Simulation summary

crystal	symmetry	system	theory	remark	result
Zr<sub>2</sub>V<sub>3</sub>Mo<sub>2</sub>	R-3m	-	MACE-MPA-0 (machine-learned potential)	doubtful: it relaxed to a cell whose proportions differ from the given one's by over 8%	B<sub>0</sub> 158 GPa
Gd<sub>3</sub>Co<sub>2</sub>Zn	P4/mmm	-	PBEsol+U	doubtful	mean density of states in a window of roughly ±0.2 eV centred on E<sub>F</sub> 0.635 states/eV per atom; DOS spin polarization near E<sub>F</sub> 7.96 %; maximum local spin moment 7.024 μB
Ba5As2OTe	P4/mmm	-	PBEsol	-	elastic constant C<sub>13</sub> 18.32 GPa; elastic constant C<sub>33</sub> 66.56 GPa; elastic constant C<sub>44</sub> 15.25 GPa; VRH Poisson's ratio 0.265; aggregate compressional wave velocity V<sub>P</sub> 3.547 km/s; transverse sound velocity v<sub>t</sub> of the polycrystalline aggregate 2.006 km/s
Fe<sub>3</sub>CoNi<sub>12</sub>	P4/mmm	-	PBEsol	-	mean density of states in a window of roughly ±0.4 eV centred on E<sub>F</sub> 1.033 states/eV per atom; DOS spin polarization near E<sub>F</sub> -65.52 %; maximum local spin moment 2.824 μB
BaNiPb<sub>2</sub>	Cmcm	-	r2SCAN	-	mean density of states in a window of roughly ±0.2 eV centred on E<sub>F</sub> 0.648 states/eV per atom
ordered Mg<sub>0.2</sub>Cd<sub>0.4</sub>Zn<sub>0.4</sub>O	P1	atomic ordering with P1 symmetry	PBEsol	-	theoretical band-gap energy 0.38 eV
ordered Al<sub>0.75</sub>Ga<sub>0.25</sub>N	P3m1	-	MACE-MPA-0 (machine-learned potential)	-	min. optical phonon freq. at Γ (imag. as negative) 126.8 1/cm
NaMnAsO<sub>4</sub>	I-4	ferromagnetic alignment	r2SCAN	-	theoretical band-gap energy 1.95 eV
RuAl<sub>2</sub>B<sub>2</sub>	P4/mbm	-	optB86b-vdW	-	E<sub>f</sub> -0.31 eV atom⁻¹
Co2CrGaO6	R3	-	PBEsol+SOC	-	maximum local spin moment 2.534 μB; maximum absolute local orbital moment 0.028 μB
ordered Hf<sub>0.75</sub>Zr<sub>0.25</sub>Se<sub>2</sub>	R-3m	-	HSE06+D3(BJ)	-	absorption edge at α = 10 μm⁻¹ 2.131 eV; 589 nm reflectivity 38.23 %; real part of the complex refractive index at 589 nm 4.198; Im(ñ) at 589 nm 0.408; real part of the complex refractive index at 193 nm 2.129; Im(ñ) at 193 nm 1.811
Al<sub>6</sub>NP<sub>4</sub>As	P3m1	-	PBEsol	-	average volume per atom 19.1 Å^3/atom
ZrV<sub>2</sub>N	Cmmm	-	revTPSS	-	mean density of states in a window of roughly ±0.2 eV centred on E<sub>F</sub> 1.030 states/eV per atom; ⟨v<sub>F</sub>⟩ 2.083 10⁵ m/s
LiUFe<sub>4</sub>Sb<sub>4</sub>	Cmmm	-	PBEsol	-	E<sub>f</sub> 0.04 eV atom⁻¹
Ta<sub>2</sub>Au<sub>9</sub>Ni	P4/mmm	-	PBEsol	-	density 18.22 g/cc; mean nearest-neighbour distance 2.810 Å; a-axis length 4.168 Å; unit cell dimension c 11.51 Å; mean distance between the gold site and the 12 closest atoms 2.871 Å
CuGa<sub>3</sub>As<sub>2</sub>Se<sub>2</sub>	P-4m2	-	PBEsol	-	E<sub>f</sub> -0.37 eV atom⁻¹